Computed values

At the r2SCAN level, hexagonal PuCl3 (space group #176) (remark: doubtful) shows a DOS near EF (about ±0.4 eV) of 0.781 states/eV per atom and an electron spin polarization in an energy window around EF of 100 %.
According to SevenNet-0+D3(BJ) (machine-learned potential), rhombohedral ordered GaSe0.5S0.5 (space group #160) has a cell volume per atom of 23 Å3/atom.
In experiments on ZrO2 (phase not stated), the electron affinity is 2.5 eV. According to HSE06, the (110) surface of monoclinic ZrO2 (space group P21/c) (10.9 Å film) has a conduction band minimum below the vacuum level of 1.5 eV.
At the r2SCAN level, the point defect Ge_As in monoclinic Cu3AsSSe3 (space group #8) (1 out of 4) shows a lattice parameter a of 7.715 angstrom, a lattice constant b of 7.773 angstrom, a c-axis lattice parameter of 6.664 angstrom, a ⟨dNN⟩ (dopant site, 4-fold coordination) of 2.367 angstrom and a ΔV_atom/V_atom of -0.467 %.
At the PBEsol level, the point defect Ca_Ba (9-fold site) in trigonal Ba5V5O14 (space group #164) (1 out of 5) (remark: doubtful) shows an energy of substitution of 0.6 eV.
At the PET-OMat-S (machine-learned potential) level, the neutral point defect V_Na in orthorhombic NaSrRu2O6 (space group #26) (relative to the pure elements, supercell of 40 atoms) shows an energy of formation of 2.7 eV.
At the r2SCAN level, the point defect Zr_Ti in rhombohedral Ti2Co3Ni (space group #166) (1 out of 8) shows an electron spin polarization in an energy window around EF of -27.07 %, a net spin magnetization integrated over the cell of 10.97 μB and a largest atomic spin magnetic moment of 1.602 μB.
According to PBEsol, the (010) surface of MgCd2SSe2 (space group Immm) (11.0 Å film) has a calculated min. direct gap of 0.828 eV.
According to r2SCAN+SOC, the neutral point defect Ta_Ir in L10 TaIr (supercell size: 32 atoms, chemical potential limit: Ta-rich) has an energy of formation of 0.3 eV.
At the rVV10 level, monoclinic CdSnAt4 (space group #11) shows a ΔEf of -0.6 eV atom⁻¹.
At the MS1 level, the point defect In_Ta in B-Ta2O5 (space group #15) (1 out of 8) shows a net spin magnetization integrated over the cell of 2 μB and a largest atomic spin magnetic moment of 0.684 μB.
According to LDA, Cd substituting for Fe (next to 8 Fe) in Fe3Si (space group Fm-3m) (1 in 24) has a DOS near EF (about ±0.4 eV) of 1.084 states/eV per atom, an electron spin polarization in an energy window around EF of 4.67 % and a largest atomic spin magnetic moment of 2.550 μB.